DFT results

Formula  Space group  Theory  Result  measured
CaSO4  I41/amd  r2SCAN  shear modulus (Hill average) 38.51 GPa; Young's modulus (Hill average) 100.1 GPa; elastic constant C11 157.4 GPa; elastic constant C12 12.92 GPa; elastic constant C13 51.87 GPa  CaSO4 (anhydrite, Cmcm): shear modulus 29.1 GPa (isotropic polycrystal average), Young's modulus 79 GPa
Sr2AgZn  Fm-3m  MACE-MPA-0 (machine-learned potential)  shear modulus (Hill average) 14.80 GPa; Young's modulus (Hill average) 36.57 GPa; elastic constant C11 40.67 GPa; elastic constant C12 14.17 GPa; elastic constant C44 15.94 GPa; Poisson's ratio (Hill average) 0.235  -
inverse Heusler Fe2CoGe  -  BEEF-vdW  density of states within about 0.2 eV of the Fermi level 0.577 states/eV per atom; mean Fermi velocity 3.441 10⁵ m/s; spin polarisation near the Fermi level 1.12 %; shear modulus (Hill average) 78.24 GPa; Young's modulus (Hill average) 205.7 GPa; elastic constant C11 237.4 GPa  -
Pd4S (palladium sulfide)  P-421c  HSE06  density of states within about 0.4 eV of the Fermi level 0.375 states/eV per atom  -